Computed values

1. Tl2Ga2SeTe3 (space group No. 25), at 4.5 GPa: PET-OMat-S (machine-learned potential) cell volume per atom 26.3 Å³/atom
2. K2TaSbO6 (space group Fm-3m): DFT (PBE) elastic Debye temperature θ_D 615.8 K
3. MgCdZnO3 (space group No. 164): DFT (PBEsol) a-axis lattice constant 3.098 Å, lattice parameter c 15.40 Å, ρ 6.491 g/cc, mean nearest-neighbor separation 2.166 Å, smallest first-neighbour distance of zinc 2.139 Å, largest Zn–ligand distance in the first coordination shell 2.167 Å
4. Ga3Al3P4As2 (space group Pmm2), +2% uniaxial strain along [010]: DFT (PBEsol) cell volume per atom 21.6 Å³/atom
5. ordered Sn0.5Si0.5O2 (space group No. 65), on the lattice of SnGeO4: r2SCAN meta-GGA Voigt–Reuss–Hill shear modulus 111.5 GPa, Hill-averaged Young's modulus 275.6 GPa, polycrystalline Poisson's ratio ν (Hill average) 0.236, longitudinal sound speed in the polycrystalline material 7.698 km/s, speed of sound (shear waves, polycrystal) 4.526 km/s
6. SnSi4CGe4 (space group No. 8), +0.8% biaxial strain in the (001) plane: DFT-LDA electronic density of states near the Fermi level (within about 0.2 eV) 0.080 states/eV per atom
7. TiTaCo3Al3 (space group R-3m): SCAN electronic density of states near the Fermi level (within about 0.2 eV) 0.407 states/eV per atom
8. MnNiSe2 (space group No. 164): MACE-MPA-0 (machine-learned potential) formation enthalpy -0.31 eV/atom
9. MnS2 (space group Pa-3): r2SCAN meta-GGA electronic density of states near the Fermi level (within about 0.4 eV) 0.184 states/eV per atom, spin polarisation near the Fermi level -83.38 %, maximum spin magnetic moment on a single atom 1.194 Bohr magnetons; vs measured: MnS2 (pyrite, Pa-3): ordered moment = 5 μB (for Mn)
10. PdNi (space group P-6m2), +2.25% biaxial strain in the (10-10) plane: AM05 net magnetic moment μ 0.54 μB per atom
11. ordered AlP0.375As0.625 (space group No. 8), Cm order with 50% unlike pairs: HSE06@PBE calculated minimum direct energy gap 2.201 eV
12. ordered SnS1.5Se0.5 (space group No. 44): DFT (PBEsol) cell volume per atom 23.9 Å³/atom